DFT results

| Formula | Symmetry | Case | Theory | Result |
|---|---|---|---|---|
| Al₃GaSb₄ region 1.55 µm thick with a doping level of 1 × 10¹⁵ cm⁻³ | - | - | golden-rule ionisation rates on PBE orbitals with energies matched to HSE06 | electrons' ionisation threshold 2.88 eV |
| In₂GaAlO₆ | P6̄m2 | - | r2SCAN+rVV10 | net magnetic moment 0.00 μB per atom |
| UPt2 | I4/mmm | - | DFT (r2SCAN) | formation energy -0.96 eV per atom |
| LaAgTe₂ | P3m1 | vacancy on the tellurium sublattice (VTe) | r2SCAN+rVV10, against HSE06's band edges | defect's donor level, below the conduction-band bottom 1.20 eV; distance of the deepest defect level from a band edge 0.69 eV |
| Ba4Ir3Ga | P-3m1 | - | DFT (r2SCAN) | formation energy -0.38 eV per atom |
| BaCa₂Au₃ | Cmcm | - | DFT (PBE) | density 7.75 g/cm³; energy above competing phases 25 meV/atom; cohesive energy 3.24 eV/atom; states at Fermi level 0.56 per eV per atom |
| Gd₃Y₂Pt₂Sb | I4̄2m | - | DFT (PBE) | net magnetic moment 2.73 μB per atom |
| Me2BCl at 100 °C | - | - | PBE-D3 | saddle energy on oxide 0.15 eV; reaction energy on oxide -0.37 eV; log10 of the selectivity for oxide -3.60; log10 of the exposure that coats the hole, in Pa·s 1.38 |